Fe15Pd (space group Pm-3m)
functional: r2SCAN
bulk modulus: 180 GPa

LiCa2CuNi6O16 (space group P1)
functional: r2SCAN+U
remark: the magnetic order is undecided
net magnetic moment: 0.04 μB/atom

Ga3Ni5Sc8 (space group Pm-3m)
functional: PBEsol
density: 5.46 g/cm³
energy above competing phases: 39 meV/atom
states at Fermi level: 0.67 per eV per atom

Ti3OsIr (space group I4mm)
functional: PBEsol
density: 11.90 g/cm³
energy above competing phases: 17 meV/atom
states at Fermi level: 0.37 per eV per atom

RuW2Si3 (space group R-3m)
functional: r2SCAN
density: 11.61 g/cm³
energy above competing phases: 240 meV/atom
cohesive energy: 6.18 eV/atom
states at Fermi level: 0.38 per eV per atom

VRuAs (space group F-43m), (311) surface
functional: r2SCAN
remark: may be polar
surface energy: 1.92 J/m2

ordered Mg0.5Hg0.25Cd0.25Te (space group R3m)
functional: r2SCAN+rVV10
formation energy: -0.68 eV/atom

Ba2K2SCl4 (space group P2_1/m)
functional: r2SCAN
net magnetic moment: 0.00 μB/atom

Zn2GeO3 (space group Pma2)
functional: r2SCAN
volume: 13.8 Å³/atom

HfInAuF6 (space group Cmme)
functional: r2SCAN
formation energy: -2.97 eV/atom

Fe2Al5Ge3 (space group Amm2)
functional: r2SCAN
density: 4.67 g/cm³
energy above competing phases: 57 meV/atom
cohesive energy: 4.00 eV/atom
states at Fermi level: 0.10 per eV per atom

SrLa3SbSe4 (space group Pnma)
functional: r2SCAN
calculated band gap: 0.20 eV

MnTiSc3P5 (space group P3m1)
functional: r2SCAN+rVV10
density: 3.79 g/cm³
energy above competing phases: 50 meV/atom
cohesive energy: 5.24 eV/atom
states at Fermi level: 0.36 per eV per atom

MnPoO3 (space group Pnma)
functional: r2SCAN+U
weak magnetisation μ0M: 25.0 mT

CaVHSiO4 (space group C2/c)
functional: r2SCAN+U
bulk modulus: 114 GPa

TiCrSrO6 (space group P-1)
functional: r2SCAN
volume: 13.4 Å³/atom

Bi3GdO6 (space group P-42m)
functional: r2SCAN+rVV10
formation energy: -1.96 eV/atom

NbRuSrBaO6 (space group Fddd)
functional: r2SCAN
density: 6.55 g/cm³
energy above competing phases: 39 meV/atom
cohesive energy: 6.03 eV/atom
states at Fermi level: 0.17 per eV per atom

CrOHCl2 (space group C2/c)
functional: r2SCAN+U
net magnetic moment: 0.60 μB/atom

SnSr3Se4 (space group Pm-3m)
functional: r2SCAN+rVV10
shear modulus: 29 GPa
Young's modulus: 72 GPa

Cr3Ge (space group P4/mmm)
functional: r2SCAN
shear modulus: 61 GPa
Young's modulus: 148 GPa

N2Se2SCl (space group Pbca)
functional: HSE06+D3
calculated least direct gap: 2.07 eV
density: 3.44 g/cm³
energy above competing phases: 452 meV/atom

MoK2Br6 (space group P4/mnc)
functional: r2SCAN+U+rVV10
formation energy: -1.29 eV/atom

CoVTi (space group P4/nmm)
functional: r2SCAN
formation energy: -0.16 eV/atom